With rev-vdW-DF2, we obtain for the transition state for H diffusion into Ru(101̄0) (most weakly bound H adatom at a coverage of 14.4 atoms/nm² (10 per cell), the rest remaining adsorbed, between its most stable surface site and its most stable subsurface site within 2.15 Å of the surface) (remark: the saddle leads to a state with another adatom moved) a maximum displacement of a substrate atom due to all H atoms in the supercell of 0.26 angstrom and a substrate distortion energy E_dist per cell from all hydrogen atoms combined of 0.56 eV.
With rev-vdW-DF2, we obtain for atomic S on the Si-terminated hexagonal MoSi2(10-11) surface (1.4 S atoms/nm², most stable site) a maximum displacement of the host atoms of 0.40 angstrom and an elastic energy of the host crystal of 0.38 eV.
Calculations on the Cl in-diffusion saddle point for the Si termination of TaSi₂(101̄2) (Cl coverage 1.0 atoms/nm², between the most stable subsurface sites at depths of up to 2.15 Å and 2.15–4.3 Å) with rev-vdW-DF2 (remark: the saddle leads to a state with a displaced host atom) yield a maximum displacement of the host atoms of 0.81 angstrom and an elastic energy of the host crystal of 4.44 eV.
Calculations on the saddle-point configuration for an inward N hop at the (Al,Rh)-terminated RhAl(110) surface (N coverage 1.3 atoms/nm², between the most stable subsurface sites at depths of up to 2.15 Å and 2.15–4.3 Å) with rev-vdW-DF2 yield a maximum displacement of the host atoms of 0.48 angstrom and an elastic energy of the host crystal of 1.52 eV.
With rev-vdW-DF2, we obtain for the N in-diffusion saddle point for the Si termination of PtSi(011) (b < a < c, 1.3×10¹⁴ N atoms/cm², connecting the best site in the top 2.37 Å with the best site 2.37 to 4.73 Å down) a maximum displacement of the host atoms of 0.38 angstrom and an elastic energy of the host crystal of 1.29 eV.